Simulation summary

formula & space group & system & functional & remark & E$_{surf}$ [J m⁻²] \\
\hline
ScCuOS & R$\bar{3}$m, rhombohedral & (11$\bar{2}$0) facet, 7.2 Å thick film & r2SCAN & - & 0.81 \\
Th$_{2}$NSbO & I$\bar{4}$m2, tetragonal & (100) facet, 6.0 Å thick film & SCAN+rVV10 & doubtful: it includes the strain energy of another functional's geometry & 1.59 \\
ScRuPtSn & I$\bar{4}$m2, tetragonal & (100) facet, 4.3 Å thick film & r2SCAN & - & 1.49 \\
IrNi$_{5}$ & Amm2, orthorhombic & (010) facet, 7.6 Å thick film & HSE06 & doubtful: it includes the strain energy of another functional's geometry & 1.91 \\